Ni₃Pt₄Ga₂ in C2/m, #12 | DFT-r2SCAN | K_0: 215 GPa
SrAg₂F₈ in I4̄, #82 | DFT-r2SCAN | K_0: 33 GPa
Ba₃Zr₂TiO₉ in P3̄m1, #164 | DFT-r2SCAN | K_0: 168 GPa
CaAg₅Al₂ in Immm, #71 | DFT-r2SCAN | K_0: 72 GPa
SrLa₃Ag₄ in P4/mmm, #123 | DFT-r2SCAN | K_0: 49 GPa
L10 MnPt | DFT-r2SCAN | K_0: 182 GPa
Pt₂Te₃ in R3̄m, #166 | r2SCAN+rVV10 | K_0: 63 GPa
Cr3Pt in Pm-3n | DFT-r2SCAN | K_0: 123 GPa